Simulation summary

Formula  Case  Functional  Remark  Result
gas-phase reaction CH2CCHNH2 → CHCCHNH2 + H  -  optB88-vdW//PBE0-D3(BJ)  not checked against measurements  ΔH_298K of reaction 351.5 kJ/mol
gas-phase ligand exchange Pt(MeCp)(CH3)3 + GeH4 → PtH(MeCp)(CH3)2 + GeH3CH3  -  r2SCAN-D4//ωB97X-D3(BJ)  not checked against measurements  298 K reaction enthalpy -39.4 kJ/mol
addition reaction Ta((CH$_3$)$_3$CN)(N(CH$_3$)$_2$)3 + BCl$_3$ → Ta(BCl$_2$NC(CH$_3$)$_3$)(N(CH$_3$)$_2$)3Cl in the gas phase  -  r2SCAN-D4//ωB97X-D3(BJ)  not checked against measurements; a species has a lower, rearranged form  298 K reaction enthalpy -173.3 kJ/mol
CoCl$_2$ + H$_2$O$_2$ → Co(OOH)Cl + HCl (gas-phase protonolysis)  -  PW6B95-D3(BJ)//ωB97X-D3(BJ)  the same calculation in ωB97M-V missed its lab check on transition metals' reaction enthalpies  298 K reaction enthalpy 49.1 kJ/mol
gas-phase ligand exchange Cu(P(CH3)3)(acac) + Zn(C2H5)2 → Cu(P(CH3)3)(C2H5) + Zn(C2H5)(acac)  acac: acetylacetonate  r2SCAN-D4//ωB97X-D3(BJ)  not checked against measurements  298 K reaction enthalpy 10.3 kJ/mol
PtF$_6$ + HBr → PtBrF$_5$ + HF (gas-phase protonolysis)  -  r2SCAN-D4//ωB97X-D3(BJ)  the same calculation in ωB97M-V missed its lab check on transition metals' reaction enthalpies; strong spin-orbit coupling is left out  298 K reaction enthalpy -99.7 kJ/mol
reaction of RuCl3F with HF to form RuCl2F2 and HCl in the gas phase  -  CCSD(T)//ωB97X-D3(BJ)  the same calculation in ωB97M-V missed its lab check on transition metals' reaction enthalpies; a ground state's spin is unsure  298 K reaction enthalpy 41.9 kJ/mol
gas-phase protolysis Hf(N(CH3)2)4 + CH3CH(CH3)OH → Hf(CH3CH(CH3)O)(N(CH3)2)3 + HN(CH3)2  -  ωB97M-V//ωB97X-D3(BJ)  this method missed its lab check on transition metals' reaction enthalpies  298 K reaction enthalpy -76.0 kJ/mol; ΔG of reaction at 100 °C and 1 bar -74.9 kJ/mol; ΔG of reaction at 200 °C and 1 bar -74.2 kJ/mol; ΔG of reaction at 300 °C and 1 bar -73.3 kJ/mol; ΔG of reaction at 400 °C and 1 bar -72.4 kJ/mol
gas-phase protolysis Co(Me-amd)2 + N2H4 → Co(Me-amd)(NH2NH) + HMe-amd  HMe-amd: N,N'-dimethylacetamidine, Me-amd: N,N'-dimethylacetamidinate  PBE0-D3(BJ)//ωB97X-D3(BJ)  the same calculation in ωB97M-V missed its lab check on transition metals' reaction enthalpies; a ground state's spin is unsure  298 K reaction enthalpy 76.6 kJ/mol
gas-phase abstraction Rh(MeCp)(chd) + H → Rh(cyclo[CH2CHCHCHCHCH])(MeCp) + H2  chd: 1,3-cyclohexadiene  PW6B95-D3(BJ)//ωB97X-D3(BJ)  the same calculation in ωB97M-V missed its lab check on transition metals' reaction enthalpies  298 K reaction enthalpy -97.6 kJ/mol
gas-phase ligand exchange Ta((CH3)3CN)(N(CH3)2)3 + SiH2Cl2 → TaH((CH3)3CN)(N(CH3)2)2 + SiHCl2N(CH3)2  -  r2SCAN-D4//ωB97X-D3(BJ)  not checked against measurements  298 K reaction enthalpy 17.4 kJ/mol
gas-phase oxidative addition Mo(EtCp)2 + Si2H6 → Mo(EtCp)2(SiH3)2  -  PW6B95-D3(BJ)//ωB97X-D3(BJ)  the same calculation in ωB97M-V missed its lab check on transition metals' reaction enthalpies  298 K reaction enthalpy -197.7 kJ/mol
gas-phase protolysis Ru(MeCp)2 + HCl → Ru(MeCp)Cl + MeCpH  MeCpH: 1-methylcyclopentadiene  r2SCAN-D4//ωB97X-D3(BJ)  the same calculation in ωB97M-V missed its lab check on transition metals' reaction enthalpies  298 K reaction enthalpy 181.0 kJ/mol
Ti(CH3)Cl3 + (CH3)2NNH2 → Ti(CH3N(CH3)NH)(CH3)Cl2 + HCl (protonolysis, gas phase)  -  PW6B95-D3(BJ)//ωB97X-D3(BJ)  the same calculation in ωB97M-V missed its lab check on transition metals' reaction enthalpies  298 K reaction enthalpy 15.5 kJ/mol
gas-phase ligand exchange between AlF$_3$ and SiH(CH$_3$)$_3$ to form AlHF$_2$ and SiF(CH$_3$)$_3$  -  ωB97M-V//ωB97X-D3(BJ)  not checked against measurements  298 K reaction enthalpy 6.9 kJ/mol; ΔG of reaction at 100 °C and 1 bar 3.9 kJ/mol; ΔG of reaction at 200 °C and 1 bar 3.0 kJ/mol; ΔG of reaction at 300 °C and 1 bar 2.2 kJ/mol; ΔG of reaction at 400 °C and 1 bar 1.2 kJ/mol
gas-phase reaction Sc(MeCp)3 + NH3 → Sc(MeCp)2(NH2) + MeCpH  -  CCSD(T)//PBE0-D3(BJ)  not checked against measurements  ΔH_298K for the reaction 11.0 kJ/mol
metathesis reaction TiI4 + In(CH3)3 → Ti(CH3)I3 + In(CH3)2I in the gas phase  -  ωB97M-V//ωB97X-D3(BJ)  not checked against measurements  298 K reaction enthalpy -40.9 kJ/mol; ΔG of reaction at 100 °C and 1 bar -45.9 kJ/mol; ΔG of reaction at 200 °C and 1 bar -48.2 kJ/mol; ΔG of reaction at 300 °C and 1 bar -50.7 kJ/mol; ΔG of reaction at 400 °C and 1 bar -53.3 kJ/mol
gas-phase abstraction Rh(EtCp)(CO)2 + H → Rh(cyclo[C(CHCH3)CHCHCHCH])(CO)2 + H2  -  PBE0-D3(BJ)//ωB97X-D3(BJ)  the same calculation in ωB97M-V missed its lab check on transition metals' reaction enthalpies  298 K reaction enthalpy -65.0 kJ/mol
gas-phase protolysis SiH(CH3)3 + CH3C(O)OH → SiH(CH3)2(OC(CH3)(O)) + CH4  -  r2SCAN-D4//ωB97X-D3(BJ)  -  298 K reaction enthalpy -103.5 kJ/mol
gas-phase Zr(N(CH$_3$)$_2$)4 + CH$_3$ -> Zr(CH$_3$NCH$_2$)(N(CH$_3$)$_2$)3 + CH$_4$  -  PW6B95-D3(BJ)//ωB97X-D3(BJ)  the same calculation in ωB97M-V missed its lab check on transition metals' reaction enthalpies  298 K reaction enthalpy -82.5 kJ/mol
the gas-phase ligand exchange GaHF2 + SiH4 → GaH2F + SiH3F  -  PBE0-D3(BJ)//ωB97X-D3(BJ)  not checked against measurements  298 K reaction enthalpy -32.8 kJ/mol
the gas-phase protolysis TiH3Br + H2 → TiH4 + HBr  -  r2SCAN-D4//ωB97X-D3(BJ)  the same calculation in ωB97M-V missed its lab check on transition metals' reaction enthalpies  298 K reaction enthalpy 213.1 kJ/mol
vapor-phase oxidative addition (OA) step Ru(CO)$_3$ + H$_2$S → RuH(SH)(CO)$_3$  -  CCSD(T)//ωB97X-D3(BJ)  the same calculation in ωB97M-V missed its lab check on transition metals' reaction enthalpies  298 K reaction enthalpy -195.9 kJ/mol
gas-phase ligand exchange between In(C$_2$H$_5$)F$_2$ and Zn(C$_2$H$_5$)$_2$ to form In(C$_2$H$_5$)$_2$F and Zn(C$_2$H$_5$)F  -  PW6B95-D3(BJ)//ωB97X-D3(BJ)  not checked against measurements  298 K reaction enthalpy -34.7 kJ/mol
the gas-phase protolysis NiCp(NO) + N2H4 → Ni(NH2NH)(NO) + CpH  -  PBE0-D3(BJ)//ωB97X-D3(BJ)  the same calculation in ωB97M-V missed its lab check on transition metals' reaction enthalpies; spin-contaminated  298 K reaction enthalpy 135.2 kJ/mol
Hf(NH$_2$)$_2$I$_2$ + NH$_3$ → Hf(NH$_2$)$_3$I + HI (gas-phase protonolysis)  -  PW6B95-D3(BJ)//ωB97X-D3(BJ)  the same calculation in ωB97M-V missed its lab check on transition metals' reaction enthalpies  298 K reaction enthalpy 80.8 kJ/mol
gas-phase reaction CH3CH2NCH2 → C2H5 + CH2N  -  ωB97M(2)//PBE0-D3(BJ)  -  ΔH_298K of reaction 311.5 kJ/mol
the gas-phase oxidative addition RuH2(PF3)3 + SiH4 → RuH3(SiH3)(PF3)3  -  ωB97M-V//ωB97X-D3(BJ)  this method missed its lab check on transition metals' reaction enthalpies; an atom bridges the metal and another atom in the product; the path may end in a higher isomer of the product  298 K reaction enthalpy -110.3 kJ/mol; ΔG of reaction at 100 °C and 1 bar -54.1 kJ/mol; ΔG of reaction at 200 °C and 1 bar -38.6 kJ/mol; ΔG of reaction at 300 °C and 1 bar -23.3 kJ/mol; ΔG of reaction at 400 °C and 1 bar -8.0 kJ/mol
the gas-phase ligand exchange B(CH3)3 + GeH4 → BH(CH3)2 + GeH3CH3  -  PW6B95-D3(BJ)//ωB97X-D3(BJ)  not checked against measurements  298 K reaction enthalpy 23.8 kJ/mol
the gas-phase protolysis InF3 + HBr → InBrF2 + HF  -  r2SCAN-D4//ωB97X-D3(BJ)  -  298 K reaction enthalpy -76.9 kJ/mol
gas-phase ligand exchange CuCl + Si(CH3)3(N(CH3)2) → Cu(N(CH3)2) + SiCl(CH3)3  -  CCSD(T)//ωB97X-D3(BJ)  not checked against measurements  298 K reaction enthalpy 87.0 kJ/mol
insertion ZrCl$_4$(g) + GeH$_2$(g) → Zr(GeH$_2$Cl)Cl$_3$(g)  -  PBE0-D3(BJ)//ωB97X-D3(BJ)  the same calculation in ωB97M-V missed its lab check on transition metals' reaction enthalpies; the bond is only partly broken in the product  298 K reaction enthalpy -104.1 kJ/mol